DFT results

Compound  Space group  System  Method  Electronic density of states near the Fermi level (within about 0.4 eV) [states/eV per atom]
Ca2LaAlN  P4/mmm  neutral Ca-on-La antisite, 30-atom cell  HSE06  0.562